[HSE06@PBE] AlGa2P2As (P3m1, No. 156), -1.2% equibiaxial strain in (0001): calculated direct gap Eg,dir = 2.132 eV
[GGA-PBE] WC-type NbN (P-6m2): DOS near EF (about ±0.2 eV) = 0.123 states/eV per atom